At the DFT-PBEsol level, Y4As2S3 (space group P-6m2) shows an elastic constant C44 of 29.22 GPa, a Poisson's ratio (Voigt–Reuss–Hill average) of 0.300, a longitudinal wave velocity of the polycrystalline aggregate of 4.986 km/s, a transverse acoustic velocity v_T in polycrystalline form of 2.664 km/s and a Debye temperature from elastic constants of 304.9 K. According to DFT-PBEsol, Cu3Au-type La3In has a minimum optical phonon frequency ω_min at the Γ point (imaginary modes negative) of 45.47 cm⁻¹. According to DFT-PBE, CoNiO2 (space group R-3m) has a lattice parameter a of 2.910 angstrom, a lattice constant c of 15.20 angstrom, a crystal density of 6.688 g/cm³ and a mean NN distance of 2.096 angstrom. At the DFT-PBE level, W (space group Im-3m) shows a bulk modulus K of 307 GPa. As measured, it has a bulk modulus of 311 GPa (bcc, single crystal, 300 K, adiabatic).